Relaxed structures from a DFT study of interstitial Na at the Frank partial of interstitial type in Si (Fd-3m)

They can include metastable forms and reference structures, such as a clean host or a free molecule. Learned potentials proposed many of the starting structures, and made any amorphous part.

The defect in the dipole's cell (NaSi624, charge +1), relaxed in r2SCAN:
625
Lattice="20.0514 -20.3168 -0.0005 20.2121 20.3168 -0.0013 0 0 15.3992" pbc="T T T"
Si 25.359 -12.39 0.02
Si 18.648 -9.757 0.018
Si 14.116 -9.164 0.004
Si 20.896 -9.01 0.039
Si 14.131 -6.772 0.043
Si 25.542 6.8 0.047
Si 18.792 9.021 0.039
Si 25.571 9.191 0.005
Si 21.04 9.773 0.018
Si 14.338 12.398 0.02
Si 25.371 -10.047 0.059
Si 27.656 -9.518 0.103
Si 27.652 -7.136 0.12
Si 20.917 -6.659 0.079
Si 29.919 -6.563 0.133
Si 23.196 -5.972 0.1
Si 16.365 -5.9 0.067
Si 23.233 -3.597 0.141
Si 16.376 -3.52 0.118
Si 11.797 -2.813 0.12
Si 18.653 -2.739 0.129
Si 21.016 2.75 0.131
Si 23.288 3.539 0.123
Si 16.442 3.605 0.14
Si 23.311 5.918 0.069
Si 16.486 5.981 0.1
Si 9.774 6.564 0.132
Si 18.764 6.671 0.08
Si 12.037 7.145 0.119
Si 12.035 9.526 0.103
Si 14.319 10.055 0.058
Si 29.943 -4.167 0.186
Si 25.52 -2.891 0.171
Si 18.699 -0.367 0.193
Si 20.972 0.378 0.194
Si 14.158 2.895 0.167
Si 27.787 2.933 0.231
Si 9.757 4.167 0.176
Si 25.499 -0.469 0.283
Si 14.17 0.473 0.279
Si 11.911 -0.296 0.424
Si 27.753 0.298 0.456
Si 31.4 1.338 1.447
Si 8.306 -1.34 1.472
Si 6.019 -1.136 1.597
Si 33.687 1.14 1.594
Si 35.863 -1.951 1.737
Si 33.755 -1.12 1.659
Si 5.961 1.125 1.655
Si 3.853 1.957 1.738
Si 37.84 1.981 1.741
Si 22.1 18.349 1.732
Si 19.955 19.158 1.75
Si 19.77 -19.148 1.754
Si 17.572 -15.995 1.838
Si 6.388 -4.768 1.84
Si 8.505 -3.636 1.84
Si 31.194 3.636 1.842
Si 33.31 4.779 1.84
Si 22.135 16.008 1.835
Si 24.122 -16.06 1.869
Si 19.765 -15.201 1.854
Si 13.081 -13.21 1.868
Si 26.442 -13.249 1.945
Si 19.757 -12.87 1.898
Si 15.265 -12.233 1.888
Si 21.991 -12.142 1.919
Si 15.271 -9.875 1.926
Si 10.806 -9.574 1.893
Si 17.499 -9.019 1.947
Si 10.854 -7.196 1.888
Si 33.337 -4.737 1.899
Si 35.632 -4.25 1.867
Si 6.365 4.742 1.897
Si 28.835 7.218 1.893
Si 22.187 9.036 1.947
Si 28.882 9.596 1.892
Si 24.413 9.895 1.927
Si 17.706 12.153 1.92
Si 24.428 12.251 1.887
Si 19.939 12.884 1.897
Si 26.612 13.224 1.866
Si 13.253 13.255 1.945
Si 19.942 15.214 1.854
Si 28.738 -10.437 2.031
Si 22.009 -9.807 1.961
Si 24.284 -9.181 1.986
Si 31.001 -7.493 2.044
Si 24.304 -6.817 2.022
Si 17.514 -6.657 1.988
Si 26.584 -6.201 2.048
Si 12.975 -6.033 1.971
Si 19.776 -5.883 2.008
Si 12.963 -3.596 2.035
Si 19.805 -3.519 2.05
Si 15.223 -2.737 2.05
Si 19.903 5.895 2.008
Si 26.696 6.086 1.985
Si 13.102 6.209 2.047
Si 22.163 6.674 1.991
Si 15.381 6.828 2.022
Si 8.693 7.5 2.042
Si 15.406 9.191 1.986
Si 17.68 9.819 1.961
Si 10.953 10.445 2.032
Si 26.62 -3.793 2.085
Si 28.899 -3.151 2.138
Si 22.093 -2.788 2.069
Si 22.111 -0.411 2.127
Si 17.561 0.422 2.125
Si 17.582 2.798 2.069
Si 24.422 2.75 2.065
Si 10.789 3.158 2.135
Si 19.867 3.532 2.052
Si 26.652 3.663 2.131
Si 13.065 3.802 2.082
Si 15.296 -0.342 2.177
Si 24.376 0.352 2.183
Si 28.815 -0.711 2.439
Si 10.878 0.72 2.423
Si 8.831 -0.07 3.335
Si 30.874 0.08 3.321
Si 5.045 -1.927 3.545
Si 34.662 1.937 3.542
Si 32.542 -1.59 3.571
Si 2.891 -1.158 3.647
Si 36.818 1.168 3.643
Si 7.161 1.596 3.574
Si 20.776 -18.341 3.682
Si 36.856 -1.145 3.662
Si 2.86 1.155 3.664
Si 18.942 18.353 3.678
Si 20.839 -15.999 3.775
Si 23.054 -15.26 3.797
Si 16.471 -15.229 3.766
Si 16.432 -12.908 3.808
Si 23.08 -12.946 3.841
Si 18.644 -12.099 3.826
Si 11.953 -10.235 3.817
Si 9.706 -6.542 3.803
Si 5.185 -4.217 3.756
Si 9.727 -4.152 3.788
Si 32.25 -3.875 3.816
Si 7.446 3.883 3.819
Si 29.965 4.163 3.788
Si 34.515 4.226 3.754
Si 29.986 6.555 3.803
Si 32.121 7.717 3.796
Si 27.735 10.252 3.819
Si 21.049 12.113 3.826
Si 27.783 12.615 3.796
Si 23.26 12.924 3.808
Si 16.615 12.958 3.841
Si 23.229 15.244 3.765
Si 16.649 15.271 3.796
Si 18.865 16.011 3.773
Si 25.359 -12.389 3.87
Si 25.372 -10.046 3.908
Si 18.647 -9.759 3.868
Si 14.114 -9.167 3.853
Si 20.896 -9.009 3.889
Si 14.13 -6.775 3.892
Si 20.918 -6.659 3.929
Si 23.197 -5.97 3.95
Si 16.364 -5.901 3.917
Si 23.312 5.919 3.92
Si 16.485 5.981 3.95
Si 18.763 6.672 3.929
Si 25.541 6.809 3.906
Si 18.792 9.022 3.889
Si 25.569 9.196 3.859
Si 21.039 9.774 3.868
Si 14.319 10.057 3.908
Si 14.337 12.399 3.871
Si 27.656 -9.517 3.952
Si 27.652 -7.135 3.969
Si 29.916 -6.555 3.981
Si 29.937 -4.157 4.027
Si 23.238 -3.594 3.99
Si 16.376 -3.521 3.968
Si 25.524 -2.885 4.018
Si 11.797 -2.813 3.97
Si 18.653 -2.74 3.979
Si 18.699 -0.368 4.043
Si 20.973 0.378 4.044
Si 21.012 2.75 3.984
Si 27.892 2.828 3.991
Si 14.156 2.895 4.017
Si 23.283 3.538 3.981
Si 16.44 3.605 3.99
Si 9.757 4.167 4.026
Si 9.774 6.564 3.981
Si 12.038 7.145 3.969
Si 12.035 9.526 3.953
Si 25.51 -0.463 4.133
Si 14.169 0.473 4.129
Si 11.911 -0.296 4.274
Si 27.768 0.308 4.281
Si 8.307 -1.34 5.322
Si 31.397 1.351 5.313
Si 6.021 -1.136 5.447
Si 33.684 1.145 5.443
Si 33.744 -1.116 5.5
Si 5.964 1.125 5.505
Si 19.758 -19.147 5.597
Si 35.854 -1.948 5.584
Si 3.857 1.958 5.587
Si 37.823 1.98 5.577
Si 22.098 18.35 5.58
Si 19.952 19.159 5.597
Si 24.123 -16.059 5.718
Si 17.567 -15.996 5.684
Si 19.761 -15.202 5.703
Si 13.08 -13.211 5.716
Si 19.756 -12.871 5.747
Si 15.263 -12.233 5.737
Si 10.806 -9.577 5.741
Si 10.854 -7.198 5.737
Si 6.388 -4.768 5.691
Si 33.334 -4.732 5.745
Si 35.629 -4.247 5.717
Si 8.506 -3.636 5.69
Si 31.19 3.645 5.689
Si 6.366 4.742 5.747
Si 33.308 4.779 5.687
Si 28.834 7.212 5.736
Si 28.883 9.591 5.74
Si 24.427 12.255 5.737
Si 19.938 12.885 5.746
Si 26.613 13.223 5.716
Si 19.94 15.215 5.702
Si 22.134 16.009 5.684
Si 26.443 -13.249 5.794
Si 21.99 -12.142 5.769
Si 15.27 -9.876 5.775
Si 22.009 -9.807 5.811
Si 24.284 -9.18 5.835
Si 17.499 -9.019 5.796
Si 17.514 -6.658 5.838
Si 12.974 -6.034 5.82
Si 26.709 6.055 5.822
Si 22.161 6.675 5.839
Si 22.185 9.037 5.797
Si 15.405 9.192 5.835
Si 17.679 9.82 5.811
Si 24.41 9.902 5.777
Si 17.705 12.155 5.768
Si 13.251 13.259 5.793
Si 28.738 -10.437 5.88
Si 31 -7.491 5.89
Si 24.304 -6.817 5.871
Si 26.585 -6.199 5.897
Si 19.776 -5.883 5.857
Si 26.621 -3.791 5.932
Si 12.963 -3.597 5.885
Si 19.806 -3.519 5.899
Si 22.093 -2.788 5.918
Si 15.222 -2.738 5.899
Si 17.578 2.798 5.918
Si 24.453 2.75 5.902
Si 19.861 3.532 5.9
Si 26.713 3.617 5.891
Si 13.065 3.802 5.933
Si 19.902 5.895 5.858
Si 13.102 6.209 5.897
Si 15.381 6.829 5.872
Si 8.693 7.5 5.891
Si 10.953 10.447 5.88
Si 28.9 -3.147 5.985
Si 22.114 -0.411 5.975
Si 15.295 -0.342 6.026
Si 17.559 0.421 5.974
Si 24.38 0.354 6.028
Si 10.789 3.158 5.985
Si 28.815 -0.706 6.275
Si 10.878 0.72 6.273
Si 8.831 -0.07 7.186
Si 30.871 0.078 7.175
Si 5.045 -1.927 7.393
Si 32.543 -1.589 7.419
Si 7.161 1.596 7.426
Si 34.666 1.938 7.388
Si 20.776 -18.341 7.522
Si 2.892 -1.158 7.495
Si 36.855 -1.144 7.507
Si 2.859 1.155 7.51
Si 36.821 1.168 7.491
Si 18.94 18.353 7.525
Si 20.839 -15.999 7.621
Si 23.054 -15.26 7.645
Si 16.47 -15.229 7.615
Si 5.185 -4.216 7.606
Si 9.727 -4.153 7.638
Si 29.963 4.166 7.635
Si 34.514 4.227 7.602
Si 29.985 6.556 7.65
Si 32.121 7.717 7.644
Si 27.783 12.612 7.645
Si 23.229 15.244 7.615
Si 16.649 15.271 7.644
Si 18.865 16.011 7.622
Si 16.431 -12.907 7.657
Si 23.08 -12.946 7.69
Si 25.359 -12.389 7.719
Si 18.644 -12.099 7.675
Si 11.952 -10.235 7.667
Si 18.647 -9.759 7.717
Si 14.113 -9.168 7.703
Si 20.895 -9.01 7.738
Si 14.13 -6.775 7.742
Si 9.706 -6.543 7.652
Si 32.251 -3.874 7.666
Si 7.446 3.883 7.669
Si 25.542 6.804 7.734
Si 18.791 9.022 7.738
Si 25.57 9.193 7.7
Si 21.038 9.774 7.718
Si 27.736 10.248 7.666
Si 21.049 12.114 7.675
Si 14.336 12.401 7.719
Si 23.26 12.924 7.658
Si 16.615 12.958 7.69
Si 25.372 -10.046 7.758
Si 27.656 -9.517 7.802
Si 27.652 -7.135 7.817
Si 20.918 -6.659 7.778
Si 29.917 -6.557 7.829
Si 23.197 -5.971 7.799
Si 16.364 -5.901 7.766
Si 23.237 -3.595 7.839
Si 16.375 -3.521 7.817
Si 11.797 -2.814 7.819
Si 18.652 -2.74 7.827
Si 21.013 2.75 7.825
Si 27.891 2.827 7.811
Si 23.285 3.536 7.81
Si 16.439 3.605 7.84
Si 23.312 5.917 7.766
Si 16.485 5.981 7.8
Si 9.774 6.564 7.831
Si 18.762 6.671 7.779
Si 12.037 7.145 7.819
Si 12.035 9.527 7.802
Si 14.319 10.058 7.758
Si 29.939 -4.16 7.87
Si 25.524 -2.885 7.865
Si 18.696 -0.368 7.89
Si 20.968 0.377 7.888
Si 14.156 2.894 7.867
Si 9.757 4.167 7.876
Si 25.513 -0.464 7.978
Si 14.169 0.473 7.979
Si 11.91 -0.296 8.124
Si 27.774 0.308 8.122
Si 8.306 -1.34 9.172
Si 31.404 1.35 9.16
Si 6.019 -1.136 9.297
Si 33.75 -1.12 9.346
Si 33.691 1.141 9.289
Si 19.772 -19.148 9.442
Si 35.86 -1.95 9.433
Si 5.961 1.125 9.355
Si 3.853 1.958 9.437
Si 37.842 1.981 9.416
Si 22.101 18.349 9.429
Si 19.956 19.158 9.443
Si 17.573 -15.995 9.53
Si 6.388 -4.768 9.54
Si 8.505 -3.636 9.539
Si 31.189 3.643 9.534
Si 33.308 4.78 9.535
Si 22.135 16.008 9.534
Si 24.122 -16.059 9.568
Si 19.765 -15.201 9.551
Si 13.08 -13.21 9.565
Si 26.442 -13.249 9.644
Si 19.757 -12.87 9.595
Si 15.264 -12.233 9.586
Si 21.991 -12.142 9.618
Si 15.27 -9.876 9.624
Si 10.806 -9.577 9.59
Si 17.498 -9.02 9.645
Si 10.854 -7.197 9.587
Si 33.336 -4.733 9.593
Si 35.631 -4.249 9.566
Si 6.365 4.742 9.597
Si 28.837 7.211 9.585
Si 22.187 9.035 9.645
Si 28.884 9.591 9.591
Si 24.413 9.895 9.623
Si 17.706 12.153 9.616
Si 24.428 12.251 9.586
Si 19.939 12.884 9.596
Si 26.612 13.223 9.565
Si 13.252 13.258 9.643
Si 19.941 15.215 9.551
Si 28.738 -10.437 9.73
Si 22.009 -9.807 9.66
Si 24.285 -9.181 9.685
Si 31.001 -7.492 9.737
Si 24.304 -6.817 9.72
Si 17.513 -6.658 9.687
Si 26.586 -6.201 9.745
Si 12.974 -6.034 9.67
Si 19.775 -5.884 9.706
Si 12.963 -3.597 9.734
Si 19.803 -3.521 9.748
Si 15.222 -2.738 9.749
Si 24.427 2.749 9.741
Si 19.867 3.531 9.748
Si 26.664 3.649 9.667
Si 19.903 5.895 9.707
Si 26.699 6.078 9.661
Si 13.102 6.209 9.747
Si 22.163 6.674 9.687
Si 15.381 6.828 9.721
Si 8.693 7.5 9.741
Si 15.405 9.191 9.684
Si 17.68 9.819 9.66
Si 10.953 10.445 9.73
Si 26.622 -3.792 9.778
Si 28.906 -3.157 9.828
Si 22.09 -2.791 9.765
Si 22.104 -0.413 9.82
Si 17.561 0.421 9.824
Si 17.582 2.798 9.767
Si 10.789 3.158 9.835
Si 13.065 3.802 9.783
Si 15.296 -0.342 9.876
Si 24.365 0.35 9.864
Si 28.835 -0.717 10.111
Si 10.877 0.72 10.123
Si 8.83 -0.07 11.035
Si 30.893 0.084 11.029
Si 5.044 -1.928 11.243
Si 34.702 1.944 11.214
Si 32.557 -1.592 11.269
Si 2.89 -1.158 11.345
Si 36.85 1.168 11.33
Si 7.159 1.596 11.275
Si 20.773 -18.342 11.376
Si 36.864 -1.146 11.353
Si 2.857 1.155 11.361
Si 34.528 4.229 11.442
Si 18.949 18.352 11.373
Si 20.839 -16 11.472
Si 23.054 -15.26 11.495
Si 16.482 -15.226 11.462
Si 16.435 -12.905 11.506
Si 23.08 -12.947 11.54
Si 18.647 -12.098 11.525
Si 11.952 -10.234 11.517
Si 9.705 -6.542 11.502
Si 5.185 -4.217 11.455
Si 9.727 -4.152 11.487
Si 32.256 -3.877 11.518
Si 7.446 3.882 11.519
Si 29.959 4.161 11.481
Si 29.982 6.555 11.505
Si 32.121 7.718 11.493
Si 27.734 10.251 11.514
Si 21.049 12.113 11.525
Si 27.782 12.615 11.494
Si 23.261 12.922 11.507
Si 16.617 12.954 11.538
Si 23.229 15.243 11.465
Si 16.653 15.266 11.491
Si 18.867 16.01 11.471
Si 25.359 -12.39 11.569
Si 25.371 -10.047 11.607
Si 18.647 -9.759 11.567
Si 14.114 -9.167 11.552
Si 20.895 -9.012 11.588
Si 14.13 -6.774 11.592
Si 20.914 -6.662 11.628
Si 23.192 -5.977 11.649
Si 16.364 -5.901 11.616
Si 27.791 2.878 11.585
Si 23.311 5.918 11.616
Si 16.486 5.981 11.649
Si 18.764 6.671 11.629
Si 25.542 6.801 11.587
Si 18.792 9.021 11.588
Si 25.57 9.191 11.551
Si 21.04 9.773 11.567
Si 14.319 10.055 11.607
Si 14.338 12.397 11.567
Si 27.656 -9.518 11.651
Si 27.652 -7.136 11.667
Si 29.918 -6.562 11.679
Si 29.944 -4.166 11.716
Si 23.228 -3.604 11.688
Si 16.375 -3.521 11.667
Si 25.513 -2.905 11.713
Si 11.797 -2.813 11.669
Si 18.653 -2.74 11.678
Si 18.699 -0.368 11.741
Si 20.972 0.378 11.741
Si 21.015 2.75 11.677
Si 14.158 2.895 11.717
Si 23.288 3.538 11.665
Si 16.442 3.605 11.69
Si 9.757 4.167 11.726
Si 9.774 6.564 11.681
Si 12.037 7.145 11.668
Si 12.035 9.526 11.652
Si 25.46 -0.489 11.821
Si 14.169 0.473 11.829
Si 27.712 0.235 11.921
Si 11.911 -0.296 11.974
Si 8.306 -1.34 13.022
Si 31.594 1.338 12.999
Si 6.019 -1.136 13.146
Si 33.78 -1.145 13.192
Si 5.961 1.125 13.205
Si 33.842 1.116 13.15
Si 19.765 -19.148 13.297
Si 35.887 -1.967 13.282
Si 3.853 1.957 13.287
Si 37.832 1.981 13.278
Si 22.099 18.349 13.28
Si 19.953 19.158 13.297
Si 24.122 -16.059 13.418
Si 17.571 -15.995 13.383
Si 19.764 -15.202 13.402
Si 13.087 -13.192 13.415
Si 19.757 -12.871 13.446
Si 15.273 -12.226 13.436
Si 10.806 -9.574 13.44
Si 10.853 -7.196 13.437
Si 6.388 -4.768 13.39
Si 33.342 -4.741 13.442
Si 35.64 -4.261 13.416
Si 8.505 -3.636 13.389
Si 31.255 3.672 13.377
Si 6.365 4.742 13.447
Si 33.354 4.803 13.386
Si 28.83 7.219 13.434
Si 28.881 9.598 13.439
Si 24.428 12.25 13.436
Si 19.939 12.884 13.446
Si 26.612 13.223 13.415
Si 19.942 15.214 13.402
Si 22.135 16.008 13.384
Si 26.442 -13.249 13.494
Si 21.99 -12.144 13.468
Si 15.273 -9.871 13.474
Si 22.008 -9.809 13.51
Si 24.283 -9.184 13.535
Si 17.501 -9.017 13.496
Si 17.514 -6.656 13.537
Si 12.975 -6.033 13.52
Si 26.698 6.076 13.519
Si 22.164 6.674 13.538
Si 22.187 9.035 13.496
Si 15.406 9.191 13.535
Si 17.68 9.818 13.51
Si 24.414 9.894 13.475
Si 17.706 12.153 13.467
Si 13.254 13.252 13.492
Si 28.738 -10.437 13.58
Si 31.002 -7.493 13.59
Si 24.3 -6.822 13.571
Si 26.581 -6.208 13.597
Si 19.776 -5.883 13.557
Si 26.608 -3.802 13.634
Si 12.963 -3.596 13.584
Si 19.805 -3.519 13.599
Si 22.092 -2.789 13.618
Si 15.223 -2.737 13.599
Si 17.583 2.798 13.617
Si 24.431 2.751 13.601
Si 19.868 3.531 13.599
Si 26.67 3.647 13.587
Si 13.066 3.802 13.632
Si 19.904 5.895 13.557
Si 13.103 6.209 13.597
Si 15.381 6.828 13.571
Si 8.693 7.5 13.591
Si 10.953 10.445 13.58
Si 28.896 -3.199 13.686
Si 22.108 -0.412 13.676
Si 15.297 -0.342 13.726
Si 17.561 0.421 13.674
Si 24.372 0.353 13.73
Na 29.136 1.931 13.665
Si 10.789 3.158 13.685
Si 28.802 -0.781 14.003
Si 10.877 0.72 13.972
Si 30.922 0.039 14.842
Si 8.83 -0.07 14.885
Si 5.044 -1.927 15.094
Si 32.586 -1.614 15.117
Si 7.16 1.596 15.125
Si 34.706 1.945 15.121
Si 20.771 -18.342 15.228
Si 2.89 -1.158 15.196
Si 36.862 -1.148 15.211
Si 2.856 1.155 15.212
Si 36.852 1.166 15.204
Si 18.947 18.351 15.228
Si 20.839 -16 15.323
Si 23.054 -15.261 15.346
Si 16.482 -15.225 15.317
Si 5.185 -4.216 15.305
Si 9.727 -4.152 15.337
Si 34.528 4.231 15.312
Si 29.987 6.585 15.349
Si 32.128 7.727 15.346
Si 27.782 12.614 15.345
Si 23.229 15.243 15.315
Si 16.654 15.265 15.348
Si 18.868 16.009 15.323
Si 16.435 -12.904 15.359
Si 23.08 -12.947 15.391
Si 18.647 -12.097 15.375
Si 11.954 -10.227 15.367
Si 9.705 -6.542 15.352
Si 32.256 -3.891 15.365
Si 7.446 3.882 15.368
Si 29.975 4.205 15.357
Si 27.735 10.25 15.367
Si 21.049 12.113 15.375
Si 23.261 12.922 15.357
Si 16.617 12.953 15.391
